DFT results

- W3S2Te4 (P-6m2): r2SCAN+rVV10 unit-cell edge length a 3.403 Å, cell length c 21.24 Å, ρ 8.775 g/cm3, avg. NN distance rNN 2.626 Å, average distance from Te to its 3 nearest neighbors 2.705 Å
- hcp Al, substitutional niobium dopant, Nb doping level: 5.56%: DFT (r2SCAN) unit-cell edge length a 2.807 Å, cell length c 4.683 Å, mean distance between the dopant and its 12 nearest neighbours 2.805 Å, ΔV_atom/V_atom 0.025 %
- RuY3Mg7 (P63/mmc), iridium dopant on a ruthenium site, 1/4 substitution: DFT (r2SCAN) unit-cell edge length a 10.22 Å, cell length c 6.044 Å, mean distance between the dopant and its 8 nearest neighbours 2.824 Å, ΔV_atom/V_atom 0.135 %
- Ni3Co3ZrGe6 (P31m): DFT (r2SCAN) unit-cell edge length a 5.057 Å, cell length c 7.695 Å